Computed values

Task: estimate the r2SCAN result for LaCuPdAu in #47.
Answer: average volume per atom 19.9 Å^3/atom